DFT results

Ge5Si3 in R3m, No. 160, phosphorus substitutional on silicon (site 1 of 3), 1 out of 12 by DFT (PBEsol) (remark: doubtful) → ΔE_sub 0.38 eV
BaSrTiSnO6 in F-43m, K substituting for Ba, 1 in 4 by r2SCAN meta-GGA (remark: doubtful: it includes the strain energy of another functional's geometry) → ΔE_sub 4.72 eV